{"formula": "La₂WN₄", "sg": "Fddd", "case": "electron carriers", "xc": "r²SCAN + SOC", "Seebeck coefficient at 600 K (doping 1e+18 per cm³) [μV/K]": -493, "Seebeck coefficient at 600 K (doping 1e+19 per cm³) [μV/K]": -298, "Seebeck coefficient at 600 K (doping 1e+20 per cm³) [μV/K]": -125}